Computed values

When ordered MoSe1.5Te0.5 (space group #156) (P3m1 ordering, 24% unlike pairs) is calculated with optB88-vdW (remark: doubtful: it includes the strain energy of another functional's geometry), the relative energy taking the P3m1 atomic ordering with 6% unlike-species pairs as zero is -0.025 meV/atom.
When ordered WSe1.5Te0.5 (space group #164) is calculated with LDA (remark: doubtful: it includes the strain energy of another functional's geometry), the relative energy taking the P3m1 atomic ordering with 6% unlike-species pairs as zero is 1.422 meV/atom.